DFT results

## WNiP2 (space group P63/mmc), r2SCAN structure
r2SCAN + Boltzmann transport with a constant mean free path results
remark: not checked against measurements
transverse orbital magnetoresistance Δρ/ρ (averaged over three axes, with field times mean free path at 100 T nm): 1.2 %
transverse orbital magnetoresistance Δρ/ρ (averaged over three axes, with field times mean free path at 1000 T nm): 60 %
longitudinal orbital magnetoresistance Δρ/ρ (averaged over three axes, with field times mean free path at 100 T nm): 0.56 %
longitudinal orbital magnetoresistance Δρ/ρ (averaged over three axes, with field times mean free path at 1000 T nm): 14 %

## OSG (SiCOH) with one methyl group per three Si atoms (modeled as Si30C10O55H30), one HF molecule, in the limiting constriction of one cell, whose centre lies 2.55 Å from the nearest atom of the undistorted network, shortest contact 2.01 Å for H···O
r2SCAN+rVV10 results
remark: the glass is a bond-switching model; a lower path may be missing
length of the hop over the barrier: 1.1 Å
largest net move of an atom of the glass in the hop over the barrier: 0.1 Å
barrier of that single hop from its shallower side (at coarser settings): 0.05 eV
barrier of that single hop from its deeper side (at coarser settings): 0.24 eV

## vacant O site near the junction of GeO2 with the (001) surface of Ge, 3.5 Å from interface 2 in a-GeO2, coordinated by 2 Ge
HSE06 results
remark: one site in one model; one charge is only metastable; this method missed its lab check
transition level above valence band of Ge (+2/+1): -0.42 eV
transition level below conduction band of Ge (+2/+1): 1.08 eV
transition level above valence band of amorphous GeO2 (+2/+1): 2.85 eV
transition level below conduction band of amorphous GeO2 (+2/+1): 2.34 eV
transition level above valence band of Ge (+2/0): -0.69 eV
transition level below conduction band of Ge (+2/0): 1.36 eV

## wurtzite ZnO co-doped with Li (8.33% of cation sites) and Ga (8.33% of cation sites), cell relaxed to zero stress, single Zn40Li4Ga4O48 SQS, all units switched together via the layered hexagonal phase
r2SCAN+rVV10 results
remark: not checked against measurements
switching barrier: 71.1 meV per formula unit
energy of the reversed state relative to the start, with the dopants left in place: 0.2 meV per formula unit
spontaneous polarization (half the charge switched along c): 84.8 μC/cm²

## 4H-SiC (space group P63mc), F on C's site next to a vacancy of Si, 4H polytype, charge 0, spin 1/2, on the hexagonal site of C and the quasi-cubic site of Si, about C1 symmetry
HSE06 results
net spin on all the C atoms: 0.96 electrons
net spin on all the F atoms: 0.00 electrons
net spin on all the Si atoms: 0.03 electrons

## gaseous bis(acetylacetonato)zinc (Zn(acac)2), O atom (bonded to C and Zn; one of 4 alike), molecule in isolation
r2SCAN ΔSCF on r2SCAN+rVV10 geometries results
remark: its lab check passed, but lacked some of these elements
core-level O 1s binding energy (from the vacuum level, calibrated to one measured line): 537.15 eV
core-level O 1s binding-energy shift (relative to O bonded to 2 H in gaseous H2O): -2.75 eV
initial-state part of the O 1s shift (relative to O bonded to 2 H in gaseous H2O): -0.22 eV
final-state (screening) part of the O 1s shift (relative to O bonded to 2 H in gaseous H2O): -2.53 eV

## rutile tin(IV) oxide (space group P42/mnm), Fe at the Sn position, defect conc. 1E20/cm3, q = +1, 3 unpaired e⁻, excl. free-carrier scattering
HSE06 (partly with r2SCAN force constants) + T-matrix and Boltzmann transport results
remark: the same calculation in r2SCAN missed its lab check on dopants that give free carriers; the defect's scattering is probably a little low; leaves out scattering by the defect's spin or reorientation; the change in the bonds probably reaches beyond the atoms calculated
mean phonon-defect scattering rate (1.5 THz): 0.60 ns⁻¹
mean phonon-defect scattering rate (2 THz): 2.1 ns⁻¹
mean phonon-defect scattering rate (3 THz): 29 ns⁻¹
mean phonon-defect scattering rate (4 THz): 62 ns⁻¹
mean phonon-defect scattering rate (6 THz): 79 ns⁻¹
mean phonon-defect scattering rate (8 THz): 96 ns⁻¹

## symmetric [1-10] tilt boundary Σ19 (116) with Ni solute in its core in body-centred cubic Mo, taking the place of molybdenum atoms, 3.27 solute atoms per square nanometre
LAK + Landauer transport results
remark: the same calculation in r2SCAN missed its lab check on pure metals' clean boundaries; may not be converged
specific resistance added to the clean boundary's: -0.105 fΩ m²
specific resistance: 0.791 fΩ m²
mean electron reflection probability: 48.6 %
Landauer conductance per area: 0.6139 ×10¹⁵ S/m²

## neutral Mg atom interacting with a neutral Ti atom in vacuum, vs. Ecm, classical scattering on the repulsive part of V(r), lowest state found
scalar-relativistic r2SCAN results
remark: not checked against measurements
momentum-transfer cross section (at 100 eV): 3.09 Å²
momentum-transfer cross section (at 300 eV): 1.63 Å²
momentum-transfer cross section (at 1000 eV): 0.725 Å²
momentum-transfer cross section (at 3000 eV): 0.321 Å²

## gas-phase dissociative ionization e⁻ + SiMe2(NEt2) → SiMe2 + NEt2⁺ (rearranged) + 2 e⁻
B2GP-PLYP-D3(BJ)//ωB97X-D3(BJ) results
remark: not checked against measurements
thermochemical threshold energy at 0 K: 8.01 eV

## substitutional N on the O site in amorphous In-Zn-O (In:Zn = 1:2), on O site, pre-defect bond distances 1.96 Å to Zn and 2.22/2.23/2.26 Å to In
r²SCAN results
remark: a learned potential made the glass; not checked against measurements, and a related check on crystals missed; a single hole may be bound too weakly; one site in one model
transition level below conduction band (+1/0): 0.85 eV
transition level below conduction band (0/-1): 0.50 eV
transition level above valence band (+1/0): 0.06 eV
transition level above valence band (0/-1): 0.40 eV

## non-crystalline SiCN hydrogenated to 39 at.% H (cell formula Si36N22C28H54), reaction Si-C + H2S → Si-SH + H-C of one molecule with one Si-C bond, single typical site: bond length 1.84 Å, Si under attack with 2 N and 2 C neighbors, departing C with 2 H and 2 Si neighbors and angles to the bond of 106°, 113° and 114°
r2SCAN on r2SCAN+rVV10 geometries results
remark: the same calculation in r2SCAN+rVV10 missed its lab check on reaction energies; the glass is a bond-switching model
reaction energy (from the free gas and the empty glass, negative if favourable): 1.05 eV

## H2S on (2×1) Si0.5Ge0.5(100) with the dimer dangling bonds saturated by hydrogen, one H per dimer atom, molecular adsorbate, areal density 0.82 nm⁻²
HSE06-D3//r2SCAN+rVV10 results
remark: not checked against measurements; one random arrangement of the alloy
adsorption energy (negative if bound): -0.30 eV

## amorphous In-Ga-Zn oxide (In:Ga:Zn = 4:2:3), O atom (bonded to 2 In and 1 Ga; 2.64 Å from the defect) at interstitial H (charge -1; as a hydroxyl; nearest metals In at 2.6 Å, In at 2.7 Å, In at 3.0 Å, Zn at 3.0 Å and In at 3.2 Å)
r²SCAN results
remark: not checked against measurements; a learned potential made the glass; metals trap two of the electrons, and in HSE06 such forms are almost never as stable as charge +1; without the cell's charged background, about 0.2 eV higher per unit of positive charge; with the core hole its sign may differ
initial-state O 1s binding-energy shift (relative to its element's mean in the defect-free film): -0.26 eV
initial-state O 1s binding-energy shift (relative to the same atom without the defect): 0.10 eV

## AlAs(110) surface without adsorbates, reaction Bi (adatom) + As (top layer) → Bi (top layer) + As (adatom) (an adatom's exchange into the top layer), in-plane supercell area 1.36 nm²
RPBE//r2SCAN+rVV10 results
remark: not checked against measurements
reaction energy: 0.88 eV

## MnP-type nickel monosilicide (space group Pnma)
PBEsol + Boltzmann transport results
remark: the same calculation in r2SCAN missed its lab check
phonon-limited resistivity at 373 K (along a): 11.0 μΩ cm
phonon-limited resistivity at 373 K (along b): 11.6 μΩ cm
phonon-limited resistivity at 373 K (along c): 11.5 μΩ cm
phonon-limited resistivity at 373 K (averaged over directions): 11.4 μΩ cm

## α-quartz silicon(IV) oxide, Li–C defect pair (Li_{i}–C_{Si}), charge 0, C1 symmetry, local vibrational mode: the 2nd highest of 3, mainly a stretch of O-C, in a phonon gap
PBEsol at r2SCAN's lattice results
remark: its lab check passed, but had no case like this
harmonic wavenumber: 994 cm-1

## Si4O5N2 on Si(001), Si dangling bond (backed by three Si, a centre of the Pb family) near the interface, 0.9 Å into the Si from interface 1, total charge 0, reaction: Si-H + HF → Si-F + H2
RPBE results
remark: one path at one site in one model; not checked against measurements
energy of the transition state relative to the neutral passivated site alone and HF in the gas: 2.32 eV
energy of the final state relative to the neutral passivated site alone and HF in the gas: 0.53 eV
reaction energy from separated reactants to separated products: -0.44 eV

## c-elemental silicon, substitutional Sc atom, total spin moment of 0 μB in the +1 charge state and 1 μB in the 0 charge state, with a metastable structure in the +1 charge state
HISS results
remark: other motions may carry the capture; from an extrapolated curve; such barriers missed their lab check, and real ones can be far lower
Marcus capture barrier (electron capture at charge +1): 1.38 eV

## interstitial-type B defect in an electrode/dielectric/electrode stack of Ru(0001) and amorphous HfO2, interface 1, 1.5 Å from the electrode's surface plane, 10.5×10¹³ /cm²
PBEsol results
remark: one site in one model
number of Bader electrons that the electrode gains from the defect: 0.25
Bader charge of the B atom: 0.64 e

## HfRuSi (space group Ima2), r2SCAN-relaxed structure, c < a < b
r2SCAN with spin–orbit coupling results
ballistic conductance per area (across the (111) plane): 0.277 ×10¹⁵ S/m²

## the gas-phase dissociative electron attachment e⁻ + AlCl2(NH2) → AlCl2⁻ + NH2
r2SCAN-D4//ωB97X-D3(BJ) results
remark: not checked against measurements
thermochemical threshold energy at 0 K: 2.24 eV

## the gas-phase reaction Hf(CH3O)(MeCp)2(CH3) + cyclo[NHSiH2NHSiH2] → Hf(NHSiH2NHSiH2OCH3)(MeCp)2(CH3), second reactant: a molecular model of a silazane ring of two Si; surface modeled: silicon nitride
ωB97X-D3(BJ) results
Hf-O distance (broken bond, in the product): 4.09 Å
Hf-O Mayer bond order (broken bond, in the product): 0.00
Hf-N distance (new bond in the product): 2.09 Å
Hf-N Mayer bond order (new bond in the product): 0.98
Si-O distance (new bond in the product): 1.65 Å
Si-O Mayer bond order (new bond in the product): 1.10

## pre-reaction complex of the gas-phase protolysis NbCl5 + HN(CH3)2 → Nb(N(CH3)2)Cl4 + HCl, singlet spin state
ωB97M-V//ωB97X-D3(BJ) results
remark: not checked against measurements
enthalpy at 298 K relative to the separated reactants: -122.8 kJ/mol

## the first transition state in the aqueous cleavage of the Si-Ge bond of Si(SiH3)2(OH)-GeH3 (a cluster model of SiGe) by HF2⁻, 3 further explicit waters, etchant at 1 mol/L, associative path; at this point: Si-F forms and 2 H transfers
ωB97M-V/SMD//B3LYP-D4 results
Si-Ge Wiberg bond order (bond to the leaving group): 0.84
intrinsic atomic orbital charge on the central Si: 0.69 e
intrinsic atomic orbital charge on the leaving Ge: 0.07 e
Si-F Wiberg bond order (forming bond): 0.20

## H_i point defect near the interface of a-HfO2 on a-In2O3, 5.4 Å from interface 2 in a-HfO2, bonded to 1 O for q = +1 and to 2 Hf for q = -1
HISS results
remark: one site in one model; a metastable level in HSE06; the same calculation in HSE06 missed its lab check
transition level above valence band of amorphous In2O3 (0/-1): 1.61 eV

## gas-phase reaction POF3 → PF3 + O
PBE0-D3(BJ) results
remark: not checked against measurements
reaction enthalpy at 298 K: 535.1 kJ/mol
reaction entropy at 298 K and 1 bar: 148 J/(mol K)

## HCOOH* → CHOH* + O* on Ir(111) precovered with 11.6 F/nm², slab cell with a surface area of 1.03 nm²
r2SCAN+rVV10//rev-vdW-DF2 results
remark: the same calculation in rev-vdW-DF2 missed its lab check on clean surfaces' barriers
activation barrier from the adsorbed reactant: 1.89 eV
reverse activation barrier from the separately adsorbed products: 1.51 eV
energy of the transition state less that on the clean surface, both relative to the gas: -0.14 eV

## beta-Si3N4 (space group P63/m), Se on N's site, on the N site with 3 Si neighbours at a mean 1.74 Å, net spin 0 μB at charge +1 and 1 μB at charge 0, in a metastable form at charge 0
DD-r2SCAN + one-dimensional multiphonon theory with HSE06 coupling results
remark: one charge is never the lowest (negative U); from an extrapolated curve; near or past the s-wave limit, so it only shows fast capture; such values missed their lab check badly, and real capture can be far faster
direct multiphonon capture cross-section at 300 K (electron capture at charge +1): 9.1e-13 cm²

## antipolar orthorhombic (Pbca) Hf0.5Zr0.5O2, clamped to the polar phase's (001) plane at 0% biaxial strain, in its own lowest orientation, one quasi-random Hf16Zr16O64 cell
HSE06 on r2SCAN+rVV10 geometries results
remark: not checked against measurements
energy relative to the polar Pca21 film: -9.0 meV per formula unit

## LiCo6Ge6 (space group P6/mmm), r2SCAN structure
PBEsol results
mean Fermi velocity: 3.99 ×10⁵ m/s

## Hf2Si2O5N2 glass, reaction Si-O + HF → Si-F + H-O of one molecule with one Si-O bond, at one 1.59 Å bond picked as typical, with the attacked Si bonded to 2 O and 2 N, and the leaving O to 1 Si and 1 Hf at an angle of 171° to the bond
r2SCAN on r2SCAN+rVV10 geometries results
remark: barely checked against measurements; a learned potential made the glass; other bonds change too; probably about 0.2 eV too low, to judge by coupled cluster on molecules; the search is unsure in glasses with a metal; includes the molecule's move from another atom, where it may react more easily; the attacked bond doesn't fully break
activation barrier (from the molecule's lowest state beside the bond): 1.44 eV